* Ir2Ga2Si(02-21) surface (space group P-3m1, #164): DFT (PBEsol) work function 4.7 eV
* Ag2Rh4Ir6Sb8Te7Se9 (space group P3, #143): r2SCAN+rVV10 bulk modulus 119 GPa